melt-quenched amorphous Nb$_2$O$_5$-Ta$_2$O$_5$ (molar ratio 63:37) / r²SCAN+rVV10 (remark: a learned potential made the glass) / mean coordination of the cations 5.488 / mean bond length 1.954 Å / formation energy -2.899 eV/atom